Computed values

Crystal  Space group  Case  Method  Remark  Result
wurtzite gallium nitride  P6₃mc  P-Mn pair (P_{N}–Mn_{Ga}), charge +1, Cs but nearly C3v symmetry, local vibrational mode: the 2nd highest of 3, in a phonon gap  HSE06 at r2SCAN's lattice  its lab check passed, but had no case like this  harmonic wavenumber 435 cm-1
bare Rh(111) surface  -  Cl atom (bonded to In, and to Rh of the surface; one of 3 alike) of intact adsorbed InCl3, adsorbed at an areal density of 1.01/nm²  r2SCAN ΔSCF on r2SCAN+rVV10 geometries  not checked against measurements; at best metastable, as a reacted form is lower  core-level Cl 2p3/2 binding-energy shift (relative to Cl bonded to In in gaseous InCl3, after adding the adsorbate-free surface's work function) -3.11 eV; initial-state part of the Cl 2p3/2 shift (relative to Cl bonded to In in gaseous InCl3, after adding the adsorbate-free surface's work function) -0.03 eV; final-state (screening) part of the Cl 2p3/2 shift (relative to Cl bonded to In in gaseous InCl3, after adding the adsorbate-free surface's work function) -3.08 eV
HfZrO4  Pc  F on O's site next to W on Hf's site, polar orthorhombic phase, Hf and Zr in alternate (001) planes, charge -1, spin 1, on the O site with 2 Hf and 1 Zr at a mean 2.11 Å, about C1 symmetry, nucleus: O with 2 Zr at 1.99 to 2.10 Å and 1 W at 2.06 Å, 2.06 Å from the atom with the most spin  r2SCAN on HSE06 geometries  the sign means little, as η is near 1  quadrupole coupling eQVzz/h of ¹⁷O -1.71 MHz
AlN (0001̄) surface, 2×2, Al adatoms, otherwise adsorbate-free  -  reaction GaH(g) → GaH* (adsorption of a growth species), 1.00 nm² simulation cell  rev-vdW-DF2//r2SCAN+rVV10  not checked against measurements; a bond of the slab itself opens  adsorption energy (negative if bound) -2.07 eV
reactant complex of the gas-phase ligand exchange Nb((CH3)3CN)(N(CH3)2)3 + Zn(C2H5)2 → Nb((CH3)3CN)(N(CH3)2)2(C2H5) + Zn(N(CH3)2)(C2H5)  -  spin multiplicity 1  ωB97X-D3(BJ)  -  entropy at 298 K and 1 bar relative to the separated reactants -207.2 J/(mol K); total Hirshfeld charge on the first reactant's atoms 0.23 e
bare Mo(110)  -  C atom (bonded to H and 2 C, and to Mo of the surface) of intact adsorbed HfCp(NMe2)3, coverage 0.89 per nm²  r2SCAN ΔSCF on r2SCAN+rVV10 geometries  not checked against measurements; partly dissociated, with a bond stretched by over 18%  core-level C 1s binding-energy shift (relative to C bonded to H, 2 C and Hf in gaseous HfCp(NMe2)3, after adding the adsorbate-free surface's work function) -1.15 eV; initial-state part of the C 1s shift (relative to C bonded to H, 2 C and Hf in gaseous HfCp(NMe2)3, after adding the adsorbate-free surface's work function) 1.52 eV; final-state (screening) part of the C 1s shift (relative to C bonded to H, 2 C and Hf in gaseous HfCp(NMe2)3, after adding the adsorbate-free surface's work function) -2.67 eV
added hydrogen atom in amorphous Ta₄N  -  one simulation cell, energetically preferred site, four Ta atoms at 1.96, 2.00, 2.05 and 2.06 Å, ZPE neglected  RPBE on rescaled r2SCAN geometries  not checked against measurements; a learned potential made the glass  solution energy at the most stable site (per atom, from H2 gas) -0.40 eV
monoclinic HfO2  P21/c  Nb on Hf's site next to Zr on Hf's site, charge 0, spin 1/2, about C1 symmetry, nucleus: Zr with 7 O at 2.04 to 2.27 Å, part of the defect, 3.92 Å from the atom with the most spin  r2SCAN on HSE06 geometries  hardly checked against measurements for such a metal; the isotropic part is numerically unsure by about 3 MHz; the isotropic part lacks core polarization; in a test radical the isotropic part was over 25% off the all-electron value  isotropic ⁹¹Zr hyperfine coupling a -0.20 MHz
amorphous In-Zn oxide (In:Zn = 5:1)  -  In atom (bonded to 5 O and 1 H; to 6 O without the defect; 2.00 Å from the defect) at an O vacancy holding two H (charge +2; as one H on metal and a hydroxyl; the missing O was bonded to 3 In; nearest metals In at 2.0 Å, In at 2.1 Å, In at 2.3 Å, Zn at 3.4 Å and In at 3.6 Å)  r²SCAN  such values missed their lab check, which had only other elements; a learned potential made the glass  quadrupole coupling C_Q of ¹¹⁵In 69 MHz; field-gradient asymmetry η 0.51
gas-phase ligand exchange NbH3Cp2 + SiH2Cl2 → NbH2Cp2Cl + SiH3Cl  -  -  ωB97M-V//ωB97X-D3(BJ)  -  Eckart tunneling factor at the highest transition state (100 °C) 1; Eckart tunneling factor at the highest transition state (200 °C) 1; Eckart tunneling factor at the highest transition state (300 °C) 1; Eckart tunneling factor at the highest transition state (400 °C) 1
(110) face of alpha-PdCl₂  -  reaction Pd* + 2 Cl* + 2 THF(g) → Pd vacancy + PdCl2(THF)2(g) at a top Pd atom (originally bonded to 4 Cl), in-plane supercell area: 1.55 nm2  HSE06-D3(BJ)//r2SCAN+rVV10  not checked against measurements  overall reaction energy per atom removed 3.19 eV
O-precovered Ru(0001) (0.25 ML, hcp sites, 2×2)  -  O atom (bonded to C and Si, and to Ru of the surface; one of 2 alike) of intact adsorbed (3-aminopropyl)triethoxysilane, adsorbed at an areal density of 0.57/nm²  RPBE ΔSCF on r2SCAN+rVV10 geometries  its lab check passed, but had no case like this  core-level O 1s binding energy (from the Fermi level, calibrated to one measured line) 532.28 eV
Ge(100)-(2×1), with one H on each dimer atom  -  gain peak (mostly the N-C stretch of CH2 bonded to C and N; the higher in wavenumber of 2 such) in the infrared difference spectrum (after less before, reacting groups only, field normal to the surface, 20 cm-1 line width) of the step Ge-H* + Hf(NEtMe)4 → Ge-Hf(NEtMe)3* + HNEtMe, 1.3 nm² cell  r2SCAN+rVV10  the product may have lower forms  harmonic wavenumber 1266 cm-1
near-interface V_O, monoclinic HfO₂(001) on amorphous SiO₂  -  6.0 Å into the amorphous SiO2 from interface 1, total charge 0, reaction: Si-Si + HF → Si-F + H-Si  r²SCAN  one path at one site in one model; not checked against measurements  forward barrier 1.73 eV; reverse barrier 2.85 eV; reaction energy (final less initial state) -1.12 eV
amorphous In-Zn oxide (In:Zn = 1:2)  -  O atom (of a hydroxyl; neighbours Zn at 2.00 Å (which has 5 O), In at 2.15 Å (5 O); H at 0.987 Å; 0.99 Å from the defect) at an O vacancy holding two H (charge +2; as one H on metal and a hydroxyl; the missing O was bonded to 2 In and 1 Zn; nearest metals Zn at 1.9 Å, In at 2.0 Å, In at 2.0 Å, In at 3.2 Å and Zn at 3.9 Å)  LAK on r2SCAN geometries  such values missed their lab check; a learned potential made the glass  quadrupole coupling C_Q of ¹⁷O -4.93 MHz; field-gradient asymmetry η 0.64
the reaction CH2CC* → CHCC* + H* on Al-terminated D023-ZrAl3(110)  -  -  RPBE//rev-vdW-DF2  -  activation barrier from the adsorbed reactant 1.32 eV
an Al vacancy near the interface of pseudomorphic Al0.5Ga0.5N on GaN(0001)  -  1.6 Å into the Al0.5Ga0.5N from interface 1, the Ga face, (0001), of GaN against Al0.5Ga0.5N, at a site bonded to 4 N  HSE  one site in one model; this method missed its lab check  transition level above valence band of GaN (0/-1) 1.36 eV; transition level below conduction band of GaN (0/-1) 1.85 eV; transition level above valence band of Al0.5Ga0.5N (0/-1) 1.68 eV; transition level below conduction band of Al0.5Ga0.5N (0/-1) 2.46 eV; transition level above valence band of GaN (-1/-2) 1.75 eV; transition level below conduction band of GaN (-1/-2) 1.46 eV
baddeleyite (zirconia)  -  Ti-La pair (Ti_{Zr}–La_{Zr}), charge 0, spin 1/2, about C1 symmetry, nucleus: Zr with 7 O at 2.01 to 2.35 Å, 2.16 Å from the atom with the most spin  r2SCAN on HSE06 geometries  a lower, rearranged state exists; the isotropic part is numerically unsure by about 3 MHz; the isotropic part lacks core polarization; in a test radical the isotropic part was over 25% off the all-electron value  isotropic ⁹¹Zr hyperfine coupling a 7.45 MHz
Si0.5Ge0.5(100)-(2×1), with one H on each dimer atom, then modified (added HCl: 0.8 per nm²)  -  recoil ejection of SiCl from the surface, kick along the outward normal to the group SiCl as a whole, which has 1 Si-Si and 2 Si-Ge bonds to the surface and whose Si lies 1.93 Å below the highest atom, 1.22 nm² cell at 0 K  r2SCAN+rVV10 on r2SCAN geometries  not checked against measurements  frozen-atom removal energy (to take neutral SiCl far away with every atom frozen) 6.27 eV
perovskite BaTiO₃ supercell of 8 formula units with 1 Ti replaced by Al and another 1 by Nb  -  most stable configuration found, fully relaxed cell, monoclinic Cm, pseudocubic a ≤ b ≤ c, monodomain, constant strain, T = 0 K  GGA-PBEsol  the same calculation in r2SCAN+rVV10 missed its lab check; the cell is polar, so this may be a frozen ferroelectric's response  lowest principal static permittivity 44.8; middle principal static permittivity 80.9; highest principal static permittivity 89.6
amorphous GaZnO_x (Ga/Zn = 1/5)  -  Zn atom (neighbours O at 1.92, 1.96, 1.99 and 2.10 Å; nearest metal Zn at 2.77 Å; 4.54 Å from the defect) at an O vacancy with one H 3.4 Å away (charge 0; as H on metal; the missing O was bonded to 1 Ga and 3 Zn; the metals nearest to the vacant site are Ga at 1.6 Å, Zn at 1.9 Å, Zn at 2.4 Å, Zn at 2.5 Å and Zn at 3.3 Å)  LAK on r2SCAN geometries  not checked against measurements; a learned potential made the glass; the structure isn't a minimum in HSE06; the isotropic part lacks core polarization; this form is never the stable one in HSE06  isotropic ⁶⁷Zn hyperfine coupling 8.6 MHz; principal ⁶⁷Zn hyperfine value (smallest in size) 7.5 MHz; principal ⁶⁷Zn hyperfine value (middle in size) 7.8 MHz; principal ⁶⁷Zn hyperfine value (largest in size) 10.4 MHz
amorphous oxide with a metal composition of In:Ga:Zn = 1:3:6  -  Zn atom (bonded to 4 O; 2.99 Å from the defect) at an O vacancy with one H 2.9 Å away (charge -1; as H on metal; the missing O was bonded to 1 Ga and 3 Zn; the metals nearest to the vacant site are Zn at 1.7 Å, Ga at 1.7 Å, Zn at 1.7 Å, Zn at 2.6 Å and Zn at 2.9 Å)  r²SCAN  such values missed their lab check; a learned potential made the glass; metals trap two of the electrons, and in HSE06 such forms are almost never as stable as charge +1  quadrupole coupling C_Q of ⁶⁷Zn -19.0 MHz; field-gradient asymmetry η 0.65
Janus MoSSe homobilayer with atomic sequence Se-Mo-S-S-Mo-Se and stacking sequence AbA BcB from bottom to top  -  vertical pressure P_z = 2 GPa, site labels in bottom-up order, uppercase anions  optB86b-vdW  not checked against measurements  electrostatic potential step (vacuum above minus below) -102.0 mV; interlayer shear mode of rigid layers 25.9 cm-1; interlayer breathing mode of rigid layers 44.3 cm-1; splitting of the top two valence bands at K 107 meV; mean electrostatic potential at the upper layer's atoms minus the lower's -99.5 mV
reaction Al(N(CH3)2)(Me-amd)* → Al(Me-amd)* + N(CH3)2* on Al/Cu-terminated θ-CuAl2(101)  -  Me-amd: N,N'-dimethylacetamidinate  r2SCAN+rVV10//rev-vdW-DF2  this method puts whole depositions too far uphill  reaction energy (each species adsorbed separately) 0.04 eV